Simulation summary

Calculations on the gas-phase protolysis of SiF2(CH3)(N(CH3)2) by HF to SiF3N(CH3)2 + CH4 with ωB97X-D3(BJ) yield a new Si–F bond length in the first product of 1.58 Å, a first-product Mayer bond order for the newly created Si–F bond of 1.15, a Hirshfeld charge of Si in the first product of 0.60 e, a H-C bond length in the second product (bond formed by the reaction) of 1.10 Å and a Mayer bond order of the new H-C bond in the second product of 1.00. Calculations on the intermediate in the aqueous cleavage of the Si-F bond of Si(OH)3-F by OH⁻ (1 further explicit water, etchant at 1 mol/L, associative path; at this point: adduct) with B3LYP-D4/C-PCM yield a distance between the central Si and the leaving F of 1.776 Å.